Simulation summary

Formula, Symmetry, Functional, Interband ε2 (0.5 eV), Interband ε2 (0.75 eV), Interband ε2 (1 eV), Interband ε2 (1.25 eV), Interband ε2 (1.5 eV), Interband ε2 (2 eV)
Sn4GaAu3Ba2, "P-4m2, tetragonal", r2SCAN meta-GGA, 64, 40, 25, 20, 17, 16
SnMg, "Pmmn, orthorhombic", r2SCAN meta-GGA, 56, 64, 43, 41, 36, 44